Computed values

1. low-density non-crystalline InGaZnO4 (mass density 4.75 g/cm³), O atom (bonded to 2 In and 1 Ga; 2.77 Å from the defect) at interstitial H (charge -1; as a hydroxyl; nearest metals Zn at 2.4 Å, In at 2.6 Å, In at 2.6 Å, In at 2.9 Å and Zn at 3.2 Å): LAK on r²SCAN geometries (remark: such values missed their lab check; a learned potential made the glass; it may ionize in a larger cell; metals trap two of the electrons, and in HSE06 such forms are almost never as stable as charge +1) quadrupole coupling C_Q of ¹⁷O 4.93 MHz